Simulation summary

Si2OCl6 [P21/c] was studied in hybrid DFT (HSE06), where its calculated band gap equals 7.19 eV. V3Fe3Si2 [R32] was studied in DFT (r2SCAN), where its calculated band gap equals 0.00 eV. Within hybrid DFT (HSE06), CsZn4Ga3Al2Te3Se9 [P1] is found to have a calculated band gap of 2.82 eV. GeS [Cmcm] was studied in r2SCAN+rVV10, where its calculated band gap equals 0.00 eV. Experimentally, GeS (Pnma) has a band gap of 1.77 eV (298 K). Within hybrid DFT (HSE06), SrSiP2 [C2/c] is found to have a calculated band gap of 1.57 eV. sulvanite-type Cu3VSe4 was studied in r2SCANh, where its calculated band gap equals 1.63 eV. Within hybrid DFT (HSE06), LiCu4Mg5(SO4)5F5 [P-1] is found to have a calculated band gap of 4.29 eV. Within hybrid DFT (HSE06), Y2SiO4Te [Pbcm] is found to have a calculated band gap of 2.78 eV. Within hybrid DFT (HSE06), Rb2Ag2Cu2TiWS8 [Pma2] is found to have a calculated band gap of 0.00 eV. Within DFT (r2SCAN), La2Ni2Cu [Cmcm] is found to have a calculated band gap of 0.00 eV. Ge5O(AsO4)6 [R-3] was studied in hybrid DFT (HSE06), where its calculated band gap equals 4.87 eV. HgIn2Ge2Si3As4 [Cc] was studied in hybrid DFT (HSE06), where its calculated band gap equals 0.88 eV. Within DFT (r2SCAN), KZn3InSe5 [P212121] is found to have a calculated band gap of 1.40 eV. Tl4Sr8InNb10ReO40 [P4/m] was studied in DFT (r2SCAN), where its calculated band gap equals 1.42 eV. LiSiSe2 [P-1] was studied in r2SCANh, where its calculated band gap equals 2.64 eV. Within hybrid DFT (HSE06), Tb3Au3Sb4 [I-43d] (remark: 4f levels left out) is found to have a calculated band gap of 0.95 eV. Within hybrid DFT (HSE06), Sr4ZnPbN2 [Cmmm] is found to have a calculated band gap of 0.00 eV. Zr3Ni3As4 [I-43d] was studied in r2SCAN+rVV10, where its calculated band gap equals 0.91 eV. Within DFT (r2SCAN), Co4Ge3As [Pm] (spin polarization neglected) is found to have a calculated band gap of 0.00 eV. Within hybrid DFT (HSE06), La3MgGa3Ge2O14 [P321] is found to have a calculated band gap of 5.02 eV. Within DFT (r2SCAN), Na2Zr9C6O6 [C2/m] is found to have a calculated band gap of 0.00 eV. BaCuScTe2S [Cmcm] was studied in HSE06+D3, where its calculated band gap equals 0.89 eV. Within hybrid DFT (HSE06), zincblende MgSe is found to have a calculated band gap of 3.64 eV. Experimentally, it has a band gap of 4.05 eV (zinc blende, 300 K). Within HSEsol, BiIn15Se8S16 [Cm] is found to have a calculated band gap of 2.25 eV. Li4Ag5CuCd4In10S24 [P1] was studied in DD-r2SCANH with spin-orbit coupling, where its calculated band gap equals 2.50 eV. Within hybrid DFT (HSE06), BaSr2Mg2Cu2As2P2 [P-3] is found to have a calculated band gap of 1.15 eV. Within HSEsol, ordered ZnTe0.8S0.2 [R3m] is found to have a calculated band gap of 1.39 eV. Within DFT (r2SCAN), W4CoSi [P4/nbm] is found to have a calculated band gap of 0.00 eV. Within DFT (r2SCAN), Ti2ZnPb [Cmmm] is found to have a calculated band gap of 0.00 eV. Within DFT (r2SCAN), Sc2(CN2)3 [Pm] is found to have a calculated band gap of 1.20 eV. Within hybrid DFT (HSE06), Bi2Zn3B7N7 [P3] is found to have a calculated band gap of 2.77 eV. Within DFT (r2SCAN), CaTcSiO5 [C2/c] is found to have a calculated band gap of 1.61 eV.